{"compound": "ordered Mg0.1Zn0.1Cd0.8Se", "space_group": "Pm", "method": "TPSS", "mean electron effective mass [m_e]": 0.09}
{"compound": "ScIn2N3", "space_group": "Immm", "method": "PBEsol", "mean electron effective mass [m_e]": 0.13}
{"compound": "InAlO3", "space_group": "R3m", "method": "r²SCAN", "mean electron effective mass [m_e]": 0.29}
{"compound": "ordered MoS1.5Te0.5", "space_group": "Cm", "system": "freestanding sheet, 2L", "method": "r2SCAN+D3(BJ)", "mean electron effective mass [m_e]": 0.58}
{"compound": "ordered GeSe0.5S1.5", "space_group": "C2", "method": "r2SCAN+D3(BJ)", "mean electron effective mass [m_e]": 0.69}
{"compound": "monoclinic InSe", "space_group": "C2/m", "method": "PBE+D3(BJ)", "mean electron effective mass [m_e]": 0.22, "measured": "InSe (phase not stated): electron mass 0.143 m_e"}
{"compound": "In3Ga3Se5Te", "space_group": "Cm", "system": "freestanding sheet, 2L", "method": "r2SCAN+D3(BJ)", "mean electron effective mass [m_e]": 0.18}
{"compound": "Ga3P3H2", "space_group": "R3m", "method": "r2SCAN+D3(BJ)", "mean electron effective mass [m_e]": 0.21}